DFT results

PBEsol on HSE06 geometries run on hexagonal La2O3 in P-3m1, No. 164, defect pair of Hf on the La site and Hf on the La site, charge -1, spin 1/2, about C1 symmetry, nucleus: La with 7 O at 2.35 to 3.13 Å, 3.65 Å from the atom with the most spin (remark: this charge is never the stable one; the cell is far too small for this state; the isotropic part lacks core polarization) finished: isotropic ¹³⁹La hyperfine coupling a = 59.5 MHz, axial ¹³⁹La hyperfine coupling b (A∥ = a + 2b) = 7.83 MHz